crystal; symmetry; theory; remark; result
Ca2Rh3O8; C2/m; r2SCAN; -; "second-order elastic constant C11 186 GPa; second-order elastic constant C12 81.6 GPa; second-order elastic constant C13 97.5 GPa; second-order elastic constant C22 253 GPa; second-order elastic constant C23 111 GPa; second-order elastic constant C33 223 GPa"
CeNbO4; I41/a; r²SCAN+U; elastically unstable; "second-order elastic constant C11 205 GPa; second-order elastic constant C12 124 GPa; second-order elastic constant C13 70.9 GPa; second-order elastic constant C33 169 GPa; second-order elastic constant C44 34.7 GPa; second-order elastic constant C66 30.1 GPa"
C₅H₄CuO₄; No. 92; r²SCAN+rVV10; -; "second-order elastic constant C11 28.5 GPa; second-order elastic constant C12 10.5 GPa; second-order elastic constant C13 15.6 GPa; second-order elastic constant C33 34.3 GPa; second-order elastic constant C44 14.5 GPa; second-order elastic constant C66 28.5 GPa"
HfTeSe₄; No. 12; r²SCAN+rVV10; -; "second-order elastic constant C11 38.6 GPa; second-order elastic constant C12 9.1 GPa; second-order elastic constant C13 27.3 GPa; second-order elastic constant C22 109 GPa; second-order elastic constant C23 24.3 GPa; second-order elastic constant C33 74.7 GPa"
C₇H₆N₂; No. 4; r²SCAN+rVV10; -; "second-order elastic constant C11 16.2 GPa; second-order elastic constant C12 9.9 GPa; second-order elastic constant C13 6.9 GPa; second-order elastic constant C22 22.5 GPa; second-order elastic constant C23 6.3 GPa; second-order elastic constant C33 33.3 GPa"
FeAsP; No. 14; r2SCAN; -; "second-order elastic constant C11 287 GPa; second-order elastic constant C12 32.4 GPa; second-order elastic constant C13 111 GPa; second-order elastic constant C22 422 GPa; second-order elastic constant C23 74.0 GPa; second-order elastic constant C33 385 GPa"
double perovskite La₂ZnPtO₆; -; r2SCAN; -; "second-order elastic constant C44 70.0 GPa; second-order elastic constant C55 56.7 GPa; second-order elastic constant C66 61.0 GPa; second-order elastic constant C15 -8.0 GPa; second-order elastic constant C25 -5.3 GPa; second-order elastic constant C35 8.8 GPa"
BaMg₂In₂; No. 139; r2SCAN; -; "second-order elastic constant C11 72.3 GPa; second-order elastic constant C12 11.5 GPa; second-order elastic constant C13 25.3 GPa; second-order elastic constant C33 61.3 GPa; second-order elastic constant C44 28.2 GPa; second-order elastic constant C66 21.8 GPa"
MgCrSF5; P-1; r²SCAN+U; -; "second-order elastic constant C44 34.3 GPa; second-order elastic constant C55 23.5 GPa; second-order elastic constant C66 35.2 GPa; second-order elastic constant C14 16.5 GPa; second-order elastic constant C15 0.9 GPa; second-order elastic constant C16 2.0 GPa"
NiCo₃Te₈; No. 166; r²SCAN+rVV10; -; "second-order elastic constant C11 106 GPa; second-order elastic constant C12 40.5 GPa; second-order elastic constant C13 20.0 GPa; second-order elastic constant C33 58.5 GPa; second-order elastic constant C44 4.0 GPa; second-order elastic constant C14 -2.2 GPa"
ScZnGaSi; No. 47; r2SCAN; -; "second-order elastic constant C44 49.5 GPa; second-order elastic constant C55 34.8 GPa; second-order elastic constant C66 48.0 GPa"
PdCuAg; I4mm; r2SCAN; -; "second-order elastic constant C11 184 GPa; second-order elastic constant C12 108 GPa; second-order elastic constant C13 139 GPa; second-order elastic constant C33 155 GPa; second-order elastic constant C44 82.6 GPa; second-order elastic constant C66 57.6 GPa"
NbON; No. 12; r2SCAN; -; "second-order elastic constant C44 46.4 GPa; second-order elastic constant C55 49.1 GPa; second-order elastic constant C66 56.2 GPa; second-order elastic constant C15 -0.5 GPa; second-order elastic constant C25 -4.6 GPa; second-order elastic constant C35 -10.3 GPa"
Ti5BSb3; P63/mcm; r2SCAN; -; "second-order elastic constant C11 242 GPa; second-order elastic constant C12 77.1 GPa; second-order elastic constant C13 64.7 GPa; second-order elastic constant C33 237 GPa; second-order elastic constant C44 83.8 GPa"
Mn(HSO₄)₂·H₂O; No. 14; r²SCAN+U+rVV10; -; second-order elastic constant C46 8.1 GPa
BaPt₃P; No. 129; r2SCAN; -; "second-order elastic constant C11 187 GPa; second-order elastic constant C12 80.6 GPa; second-order elastic constant C13 106 GPa; second-order elastic constant C33 206 GPa; second-order elastic constant C44 53.1 GPa; second-order elastic constant C66 42.5 GPa"